Computed values

Dissolved Ca in Ni2Si in Pnma (chemical-potential range limited by precipitation of the pure elements or by vacancies forming spontaneously, without other compounds as competing phases) was studied in RPBE on r2SCAN geometries (remark: the same calculation in r2SCAN missed its lab check; this route is in doubt), where its activation energy for Ni-vacancy-mediated diffusion at equilibrium under Ni-rich conditions, referenced to the most stable site equals 3.57 eV and its Q (V_Ni mechanism, equilibrium, Si-rich, from the most stable site) equals 1.40 eV.

Dissolved Au in Al3Ni2 in P-3m1 (chemical-potential range limited by precipitation of the pure elements or by vacancies forming spontaneously, without other compounds as competing phases) was studied in PBEsol on r2SCAN geometries (remark: the same calculation in r2SCAN missed its lab check; this route is in doubt), where its activation energy for Ni-vacancy-mediated diffusion at equilibrium under Ni-rich conditions, referenced to the most stable site equals 5.39 eV, its Q (V_Al mechanism, equilibrium, Ni-rich, from the most stable site) equals 2.94 eV, its Q (V_Ni mechanism, equilibrium, Al-rich, from the most stable site) equals 3.09 eV and its activation energy for Al-vacancy-mediated diffusion at equilibrium under Al-rich conditions, referenced to the most stable site equals 5.82 eV.

Dissolved Y in AlNi in Pm-3m (chemical-potential range limited by precipitation of the pure elements or by vacancies forming spontaneously, without other compounds as competing phases) was studied in PBEsol on r2SCAN geometries (remark: the same calculation in r2SCAN missed its lab check; may not be converged with the cell's size; this route is in doubt), where its activation energy for Ni-vacancy-mediated diffusion at equilibrium under Ni-rich conditions, referenced to the most stable site equals 6.38 eV and its Q (V_Ni mechanism, equilibrium, Al-rich, from the most stable site) equals 3.02 eV.

Within PBEsol on r2SCAN geometries, dissolved Cd in Ni3Si in Pm-3m (chemical-potential range limited by precipitation of the pure elements or by vacancies forming spontaneously, without other compounds as competing phases) (remark: the same calculation in r2SCAN missed its lab check; this route is in doubt) is found to have an activation energy for Ni-vacancy-mediated diffusion at equilibrium under Ni-rich conditions, referenced to the most stable site of 3.74 eV and a Q (V_Ni mechanism, equilibrium, Si-rich, from the most stable site) of 1.81 eV.